Simulation summary

We ran r²SCAN+rVV10 on KPdPS4 (#140) and found that its valence-band separation Ev1 − Ev2 is 0.30 eV.

When AcBr3 (P63/m) is calculated with r²SCAN+rVV10, the valence-band separation Ev1 − Ev2 is 0.00 eV.

When Ba3SrPa2N6 (#12) is calculated with r2SCAN meta-GGA, the valence-band separation Ev1 − Ev2 is 0.36 eV.

When Na3MnH8 (#121) is calculated with r2SCAN meta-GGA, the valence-band separation Ev1 − Ev2 is 2.16 eV.

When K2W3O9(TeO3) (P21/c) is calculated with r2SCAN meta-GGA, the valence-band separation Ev1 − Ev2 is 0.00 eV.

We ran r²SCAN+U on Na2NiO3 (#70) and found that its valence-band separation Ev1 − Ev2 is 0.00 eV.

We ran r²SCAN+rVV10 on C4H10Cu2I2N2 (C2/c) and found that its valence-band separation Ev1 − Ev2 is 0.09 eV.

When CsNaMg2As2 (#99) is calculated with r²SCAN+rVV10, the valence-band separation Ev1 − Ev2 is 0.00 eV.

We ran r2SCAN meta-GGA on Rb2Ca2Si3O9 (#7) and found that its valence-band separation Ev1 − Ev2 is 0.00 eV.

We ran r2SCAN meta-GGA on Ca2SnS4 (#55) and found that its valence-band separation Ev1 − Ev2 is 0.00 eV.

When CaLuCuSeS2 (#63) is calculated with r2SCAN meta-GGA, the valence-band separation Ev1 − Ev2 is 0.00 eV.

We ran r²SCAN+rVV10 on CsBiHgCl6 (#149) and found that its valence-band separation Ev1 − Ev2 is 0.08 eV.

We ran r²SCAN+rVV10 on rock-salt calcium selenide (#225) and found that its valence-band separation Ev1 − Ev2 is 0.00 eV.

We ran r²SCAN+rVV10 on K2PmSmS4 (#10) and found that its valence-band separation Ev1 − Ev2 is 0.00 eV.

When LaCuSe2 (#10) is calculated with r²SCAN+rVV10, the valence-band separation Ev1 − Ev2 is 0.00 eV.

We ran r2SCAN meta-GGA on TlIn(CO3)2 (#15) and found that its valence-band separation Ev1 − Ev2 is 0.00 eV.

When SbH3C2O4F6 (#9) is calculated with r²SCAN+rVV10, the valence-band separation Ev1 − Ev2 is 0.00 eV.

When K2Cd2SnTe4 (#12) is calculated with r²SCAN+rVV10, the valence-band separation Ev1 − Ev2 is 0.92 eV.

We ran r²SCAN+rVV10 on C10H17N3O5S (#4) and found that its valence-band separation Ev1 − Ev2 is 0.00 eV.

When KNa2InCl4 (#10) is calculated with r²SCAN+rVV10, the valence-band separation Ev1 − Ev2 is 1.81 eV.

We ran r²SCAN+rVV10 on NaTlCaCl4 (#74) and found that its valence-band separation Ev1 − Ev2 is 0.00 eV.

When Sr2La3PaN6 (#12) is calculated with r2SCAN meta-GGA, the valence-band separation Ev1 − Ev2 is 0.13 eV.

When Na4Be3O5 (#15) is calculated with r2SCAN meta-GGA, the valence-band separation Ev1 − Ev2 is 0.05 eV.

We ran r2SCAN meta-GGA on Li2ScGaCl6 (#146) and found that its valence-band separation Ev1 − Ev2 is 1.42 eV.

When Li3SrCuN2 (#109) is calculated with r2SCAN meta-GGA, the valence-band separation Ev1 − Ev2 is 0.07 eV.

When TlBiSeCl2 (#63) is calculated with r²SCAN+rVV10, the valence-band separation Ev1 − Ev2 is 0.30 eV.

When C34H31NO2 (#1) is calculated with r²SCAN+rVV10, the valence-band separation Ev1 − Ev2 is 0.01 eV.

When CaLa2Se4 (#63) is calculated with r²SCAN+rVV10, the valence-band separation Ev1 − Ev2 is 0.20 eV.

When SrInNbO5 (#15) is calculated with r2SCAN meta-GGA, the valence-band separation Ev1 − Ev2 is 0.17 eV.

When NaIO3 (Pnma) is calculated with r2SCAN meta-GGA, the valence-band separation Ev1 − Ev2 is 0.00 eV.

When RbInP2O7 (P21/c) is calculated with r2SCAN meta-GGA, the valence-band separation Ev1 − Ev2 is 0.00 eV.

We ran r2SCAN meta-GGA on KTe3O6F (#148) and found that its valence-band separation Ev1 − Ev2 is 0.29 eV.